First-principles data

Task: estimate the r2SCAN+U result for In2Cr2O7 in I-4.
Answer: formation energy -1.93 eV/atom

Task: estimate the HSEsol result for BaAl2GeSe6 in P1.
Answer: formation energy -1.12 eV/atom

Task: estimate the r2SCAN result for La2ScCrO6 in C2/c.
Answer: formation energy -3.49 eV/atom

Task: estimate the r2SCAN+U+rVV10 result for Co2CrBr6 in Pc.
Answer: formation energy -0.72 eV/atom

Q: What does HSE06 give for Sr2LaTaO6 in R-3?
A: The formation energy is -3.18 eV/atom.

Task: estimate the r2SCAN result for TiVNi2Si2 in Pmn21.
Answer: formation energy -0.74 eV/atom

Task: estimate the r2SCAN result for W2NiB3 in Cmcm.
Answer: formation energy -0.28 eV/atom

Task: estimate the vdW-DF-cx result for rhombohedral PZO in R3m.
Answer: formation energy -2.59 eV/atom

Q: What does r2SCAN give for Sc2MgCu2 in P4/mbm?
A: The formation energy is -0.23 eV/atom.

Task: estimate the r2SCAN+rVV10 result for Rb2GeBr6 in P-3m1.
Answer: formation energy -1.21 eV/atom

Task: estimate the r2SCAN result for Sm2MnCrO6 in P21/c.
Answer: formation energy -3.07 eV/atom

Q: What does r2SCAN+rVV10 give for EuBi3O4Cl3 in I4mm?
A: The formation energy is -1.87 eV/atom.

Task: estimate the r2SCAN+rVV10 result for CsCdP in P213.
Answer: formation energy -0.42 eV/atom

Q: What does r2SCAN give for NbBe5 in P6/mmm (no spin)?
A: The formation energy is -0.21 eV/atom.

Q: What does r2SCAN give for GdInBi in Cmcm?
A: The formation energy is -0.66 eV/atom.

Q: What does r2SCAN give for CaIn2S4 (calcium indium sulfide) in R-3m?
A: The formation energy is -1.22 eV/atom.

Task: estimate the r2SCAN+D4 result for BiAlBr6 in C2/m.
Answer: formation energy -1.01 eV/atom

Q: What does r2SCAN give for Ba2Sc2O5 in I4122?
A: The formation energy is -3.38 eV/atom.

Task: estimate the r2SCAN+rVV10 result for NbReO6 in P21/m.
Answer: formation energy -2.15 eV/atom

Q: What does r2SCAN+rVV10 give for InSnTe in R-3m?
A: The formation energy is -0.28 eV/atom.

Task: estimate the r2SCAN+U result for BiFeO3 in Pmc21.
Answer: formation energy -1.52 eV/atom

Q: What does r2SCAN+U+rVV10 give for CsTlCr2Cl6 in Cc?
A: The formation energy is -1.54 eV/atom.

Q: What does r2SCAN+D4 give for P3N3Cl3F3 in Cmc21?
A: The formation energy is -1.34 eV/atom.

Q: What does r2SCAN give for NbMn6Ge6 in Immm?
A: The formation energy is -0.16 eV/atom.

Task: estimate the r2SCAN result for EuPt3B in Fd-3m.
Answer: formation energy -0.50 eV/atom

Task: estimate the r2SCAN+rVV10 result for ArFe2F6 in Fd-3m.
Answer: formation energy -2.33 eV/atom

Q: What does r2SCAN+U give for BaNiF5 in Immm?
A: The formation energy is -2.93 eV/atom.

Task: estimate the r2SCAN result for TiNbSi in P-62m.
Answer: formation energy -0.57 eV/atom

Task: estimate the r2SCAN+rVV10 result for TiAsSe in C2/m.
Answer: formation energy -1.00 eV/atom

Task: estimate the r2SCAN result for SrCN2 (strontium cyanamide) in I4/mcm.
Answer: formation energy -0.95 eV/atom
Experiment gives SrCN2 (phase not stated) a formation enthalpy of -72.5 kcal/mol (298 K).

Task: estimate the r2SCAN+rVV10 result for Ca(OH)2·2H2O in Cm.
Answer: formation energy -1.48 eV/atom

Task: estimate the r2SCAN+U result for Pb2TiTcO6 in Amm2.
Answer: formation energy -2.06 eV/atom